First-principles data

InAuCs2I6 (No. 123) / PET-OMat-S (machine-learned potential) / elastic constant C44: 5.82 GPa
Pb5C2Ge3 (No. 119) / PET-OMAD-S (machine-learned potential) / elastic constant C44: 20.99 GPa